With HSE, we obtain for Ag on Si's site in diamond cubic Si in Fd-3m (charge -1, spin 1, about C3v symmetry, nucleus: Si with 4 Si at 2.36 Å, 5.94 Å from the atom with the most spin, mean of 6 alike) (remark: the ground state is unsure; the isotropic part lacks core polarization) a ²⁹Si isotropic hyperfine coupling constant of -13.2 MHz and a b(²⁹Si) (A∥ = a + 2b) of -2.18 MHz. With DD-PBE0 on HSE06 geometries, we obtain for B on Si's site next to interstitial C in 4H-SiC in P63mc (4H polytype, charge 0, spin 1/2, on the hexagonal site of Si, about Cs symmetry, nucleus: Si with 4 C at 1.87 to 1.94 Å, 2.94 Å from the atom with the most spin, mean of 2 alike) (remark: the isotropic part lacks core polarization) a ²⁹Si isotropic hyperfine coupling constant of -84.9 MHz and a b(²⁹Si) (A∥ = a + 2b) of -5.54 MHz.